First-principles data

AmSb$_{5}$O$_{12}$ (space group R$\bar{3}$m) by r2SCAN -> mean Am Bader volume 16.7 Å^3, mean Sb Bader volume 14.1 Å^3, mean O Bader volume 13.6 Å^3
Pt$_{6}$Mg$_{5}$Sc (space group Cmmm) by r2SCAN -> mean Sc Bader volume 9.5 Å^3, mean Mg Bader volume 5.2 Å^3, mean Pt Bader volume 25.7 Å^3
TiNbSn4 (space group I4/mcm) by r2SCAN -> mean Ti Bader volume 12.6 Å^3, mean Nb Bader volume 17.5 Å^3, mean Sn Bader volume 26.4 Å^3
K3LaF7 (space group Cm) by r2SCAN -> mean K Bader volume 19.6 Å^3, mean La Bader volume 19.0 Å^3, mean F Bader volume 17.4 Å^3
La$_{3}$PS$_{2}$ (space group Immm) by r2SCAN+rVV10 -> mean La Bader volume 22.5 Å^3, mean P Bader volume 31.5 Å^3, mean S Bader volume 28.7 Å^3
Ba6Sn2NS (space group Fm-3m) by r2SCAN+rVV10 -> mean Ba Bader volume 31.3 Å^3, mean Sn Bader volume 69.3 Å^3, mean N Bader volume 18.9 Å^3, mean S Bader volume 31.5 Å^3
Al$_{3}$Ho (space group R$\bar{3}$m) by r2SCAN -> mean Ho Bader volume 16.8 Å^3, mean Al Bader volume 19.6 Å^3
Sm-type elemental lithium by r2SCAN -> mean Li Bader volume 5.0 Å^3
CuKP$_{2}$O$_{6}$ (space group C2/c) by r2SCAN -> mean K Bader volume 19.6 Å^3, mean Cu Bader volume 17.6 Å^3, mean P Bader volume 3.0 Å^3, mean O Bader volume 16.4 Å^3
InRhSc$_{2}$ (space group P4/mmm) by r2SCAN -> mean Sc Bader volume 11.7 Å^3, mean Rh Bader volume 25.3 Å^3, mean In Bader volume 29.8 Å^3
AlGa$_{2}$CuIr$_{2}$Ti$_{3}$ (space group Amm2) by r2SCAN -> mean Ti Bader volume 9.9 Å^3, mean Ir Bader volume 23.8 Å^3, mean Cu Bader volume 17.5 Å^3, mean Ga Bader volume 15.1 Å^3, mean Al Bader volume 8.0 Å^3
Lu$_{2}$PbSe$_{4}$ (space group Pnma) by r2SCAN+rVV10 -> mean Pb Bader volume 24.9 Å^3, mean Lu Bader volume 14.5 Å^3, mean Se Bader volume 32.5 Å^3
Y$_{5}$BTe$_{4}$ (space group I4) by r2SCAN+rVV10 -> mean Y Bader volume 16.9 Å^3, mean B Bader volume 28.8 Å^3, mean Te Bader volume 39.9 Å^3
SrYNi2Si4 (space group Amm2) by r2SCAN -> mean Sr Bader volume 16.5 Å^3, mean Y Bader volume 15.1 Å^3, mean Ni Bader volume 15.4 Å^3, mean Si Bader volume 18.7 Å^3
Sr2NiPtIn4 (space group Amm2) by r2SCAN -> mean Sr Bader volume 19.8 Å^3, mean Ni Bader volume 19.3 Å^3, mean Pt Bader volume 27.8 Å^3, mean In Bader volume 26.5 Å^3
V4InAlN2 (space group P-6m2) by r2SCAN -> mean V Bader volume 10.7 Å^3, mean In Bader volume 20.6 Å^3, mean Al Bader volume 16.5 Å^3, mean N Bader volume 10.0 Å^3